Simulation summary

| Crystal | System | Method | Remark | log10 of the frequency factor for desorption of the gaseous product in s⁻¹ at 250 °C |
|---|---|---|---|---|
| amorphous SiO$_2$ surface with an OH density of 4.1 nm⁻² | reaction O-H* + Ru(EtCp)2 → O-Ru(EtCp)* + EtCpH (Ru(EtCp)2 = bis(ethylcyclopentadienyl)ruthenium) at a full inhibitor layer of 2,2,6,6-tetramethyl-3,5-heptanedione (enol) (bound by Hthd + OH* → C11H19O2* + H2O; 1.4 per nm²), less one molecule per cell,, lateral cell area 1.45 nm², under 10 Pa of gas | transition-state theory on r2SCAN+rVV10 | not checked against measurements; one patch of a glass that a learned potential made; the slab has a lower form; with estimated vibrations | 18.3 |